First-principles data

Compound, Space group, Case, Functional, Formation energy [eV]
stannite GaZn2CuSe4, "I-42m, no. 121", "neutral V(Se), Se-rich", HSE06, 3.2
NiCu2O4, "C2/c, no. 15", "neutral V(O), O-rich", r2SCAN, 0.8
In3AsTeSe2, "Cm, no. 8", "neutral V(In), In-rich", r²SCAN+rVV10, 2.8
Sn3SrO4, "P-62c, no. 190", "neutral V(O), O-rich", HSE06, 3.8
InSbSe, Pm, "neutral In vacancy, In-rich", r²SCAN+rVV10, 2.3
ordered Sr1.75Ca0.25MnFeO6, "R3m, no. 160", "neutral V(O), O-rich", r²SCAN+U, 0.3
Cs2CdS2, Ibam, "neutral Cd vacancy, Cd-rich", r²SCAN+rVV10, 3.4
SnPt3K2Se6, "P-3m1, no. 164", "neutral V(Se), Se-rich", r²SCAN+rVV10, 3.2